Formula & Space group & Theory & Result \\
\hline
Li2 Pb1 S3 & No. 44 & DFT-PBEsol & formation energy from the elements -0.71 eV per atom \\
In3 Nb1 O4 & No. 44 & TASK & calculated E_g (direct) 2.441 eV \\